a Si vacancy with added H near the interface of SiO2 on 4H-SiC(11-20), 2.3 Å into the 4H-SiC from interface 1 / HSE06 (remark: one site in one model) / net magnetic moment (spin only) in charge state -2: 1 Bohr magnetons / closest-neighbor bond length of the H atom, to C, charge state -2: 1.103 Å / intrinsic atomic orbital (IAO) partial charge of H in charge state -2: 0.23 e / Hirshfeld spin on the main spin-bearing atom, C, q = -2: 0.56 Bohr magnetons
an O vacancy with 2 N in place of 2 O beside it near the interface of monoclinic HfO2(001) on amorphous SiO2, 0.7 Å into the monoclinic HfO2 from interface 1 / HSE06 (remark: one site in one model) / net magnetic moment (spin only) in charge state +2: 0.00 Bohr magnetons
vacant O site with 2 N occupying 2 adjacent O sites, near the amorphous HfO2/amorphous Al2O3 interface, at a depth of 0.1 Å in amorphous Al2O3 from interface 1 / HSE06 (remark: one site in one model) / net magnetic moment (spin only) in charge state +4: 0.00 Bohr magnetons
Ga vacancy with added 2 H near the interface of pseudomorphic Al0.25Ga0.75N on GaN(0001), 4.2 Å into the Al0.25Ga0.75N from interface 1, the Ga face, (0001), of GaN against Al0.25Ga0.75N / HSE06 (remark: one site in one model) / net magnetic moment (spin only) in charge state -1: 0.00 Bohr magnetons
one B atom on freestanding h-BN monolayer with a 6-atom vacancy cluster (one hexagon), at the point of landing / r²SCAN+rVV10 / net spin moment: 1 Bohr magnetons
an O vacancy with added H near the interface of Al2O3 on GaN(0001), 1.1 Å into the amorphous Al2O3 from interface 2, the N face, (000-1), of GaN against Al2O3 / HSE06 (remark: one site in one model; the passivant doesn't stay bonded at the defect; its depth differs with its charge) / net magnetic moment (spin only) in charge state 0: 1 Bohr magnetons / closest-neighbor bond length of the H atom, to N, charge state 0: 1.037 Å / intrinsic atomic orbital (IAO) partial charge of H in charge state 0: 0.27 e / Hirshfeld spin on the main spin-bearing atom, Ga, q = 0: 0.24 Bohr magnetons
N dangling bond (backed by two Si) with S in place of the N near the interface of nitrided SiO2 on Si0.75Ge0.25(110) strained to Si, Si0.75Ge0.25 side of interface 2, d = 0.2 Å / HSE06 (remark: one site in one model) / net magnetic moment (spin only) in charge state 0: 0.00 Bohr magnetons / closest-neighbor bond length of the S atom, to Si, charge state 0: 2.084 Å / intrinsic atomic orbital (IAO) partial charge of S in charge state 0: -0.39 e
a Si vacancy with added 3 H near the interface of HfO2 on Si(001), 3.1 Å into the Si from interface 1, the upper (001) face of Si against HfO2 / HSE06 (remark: one site in one model) / net magnetic moment (spin only) in charge state +1: 0.00 Bohr magnetons